compound, space group, case, functional, remark, result
TaWGe2Si2, "Amm2, No. 38", "substitutional Ga on the Ge site (GaGe) (next to 5 Si, 2 Ta and 3 W), substituted fraction x = 1/12", GGA-PBE, -, density of states within about 0.4 eV of the Fermi level 0.274 states/eV per atom
ScNbB2, Pmc21, "neutral Sc vacancy, 32-atom cell", GGA-PBEsol, -, density of states within about 0.4 eV of the Fermi level 0.548 states/eV per atom
Fe4CoPtNi2, "P4/mmm, No. 123", "substitutional B on the Ni site (BNi) (next to 8 Fe and 4 Pt), substituted fraction x = 1/8", r²SCAN, -, density of states within about 0.4 eV of the Fermi level 0.667 states/eV per atom; spin polarisation near the Fermi level -57.49 %; net spin moment of the cell 57.33 μB; largest spin moment on one atom 2.947 μB
MnCoB, Fmmm, -, GGA-PBEsol, -, density of states within about 0.4 eV of the Fermi level 0.924 states/eV per atom; spin polarisation near the Fermi level 3.62 %; largest spin moment on one atom 1.048 μB
beta′-AgZn, "Pm-3m, No. 221", -, GGA-PBEsol, doubtful, density of states within about 0.4 eV of the Fermi level 0.242 states/eV per atom
Mg2Ir4GaSb, "R-3m, No. 166", -, GGA-PBE, doubtful, density of states within about 0.4 eV of the Fermi level 0.391 states/eV per atom
HfMoCN, "P3m1, No. 156", "substitutional Sn on the Mo site (SnMo), doped with 25% tin", LDA, -, density of states within about 0.4 eV of the Fermi level 0.405 states/eV per atom
Ge7C, "P3m1, No. 156", "substitutional Bi on the Ge site (BiGe) (site 2 of 7), doped with 14.3% bismuth", GGA-PBE, -, density of states within about 0.4 eV of the Fermi level 0.335 states/eV per atom
NbMo3S4Se4, "Pm, No. 6", "substitutional Sb on the Se site (SbSe) (site 1 of 4), doped with 25% antimony", r²SCAN, -, density of states within about 0.4 eV of the Fermi level 0.239 states/eV per atom
CuAl2S4, -, "substitutional Zn on the Al site (ZnAl) (4-fold site) in a sheet, substituted fraction x = 1/8", AM05, -, density of states within about 0.4 eV of the Fermi level 0.361 states/eV per atom
Cu4Zn, "P-6m2, No. 187", "substitutional Fe on the Cu site (FeCu) (site 4 of 5), doped with 4.17% iron", GGA-PBE, doubtful, density of states within about 0.4 eV of the Fermi level 0.451 states/eV per atom
Ga6N5P, P3m1, "neutral Ga vacancy (site 6 of 6), 36-atom cell", r²SCAN, -, density of states within about 0.4 eV of the Fermi level 0.196 states/eV per atom
Co4NiSi10, "C2/m, No. 12", -, r2SCAN+rVV10, -, density of states within about 0.4 eV of the Fermi level 0.259 states/eV per atom
SnGe5Si2, "P3m1, No. 156", -, r²SCAN, -, density of states within about 0.4 eV of the Fermi level 0.059 states/eV per atom
TaNbS2F4, "P4/mmm, No. 123", "neutral native Ta interstitial (Ta_i), periodic cell with 32 atoms", GGA-PBEsol, -, density of states within about 0.4 eV of the Fermi level 0.485 states/eV per atom
Co2HfSi2, "I4/mmm, No. 139", "substitutional Sc on the Hf site (ScHf), biaxially strained by -1.5% in the ordered crystal's own (001) plane, 1 out of 5", GGA-PBE, -, density of states within about 0.4 eV of the Fermi level 0.537 states/eV per atom
TaTi3Si3Ge, "Pmm2, No. 25", -, GGA-PBE, -, density of states within about 0.4 eV of the Fermi level 0.595 states/eV per atom
Hf2TiC3, "P-3m1, No. 164", "substitutional Mn on the Ti site (MnTi), substituted fraction x = 1/4", LDA, -, density of states within about 0.4 eV of the Fermi level 0.197 states/eV per atom; spin polarisation near the Fermi level -2.83 %; net spin moment of the cell 2.559 μB; largest spin moment on one atom 2.274 μB
A15 Zr3Au, -, -, GGA-PBEsol, -, density of states within about 0.4 eV of the Fermi level 0.975 states/eV per atom
AgSb2AlTe5, P3m1, "Zn substituting for Al, 1 in 4", r2SCAN+rVV10, -, density of states within about 0.4 eV of the Fermi level 0.212 states/eV per atom
CsCl-type RuAl, -, "neutral Al-site vacancy (VAl), periodic cell with 32 atoms", r²SCAN, -, density of states within about 0.4 eV of the Fermi level 0.808 states/eV per atom
Nb2W2Se5Te3, "P3m1, No. 156", -, r2SCAN+rVV10, doubtful, density of states within about 0.4 eV of the Fermi level 0.410 states/eV per atom
BaAl4, "I4/mmm, No. 139", -, GGA-PBEsol, -, density of states within about 0.4 eV of the Fermi level 0.287 states/eV per atom
Ti2Cd, "I4/mmm, No. 139", "neutral Ti-site vacancy (VTi), periodic cell with 27 atoms", AM05, -, density of states within about 0.4 eV of the Fermi level 0.916 states/eV per atom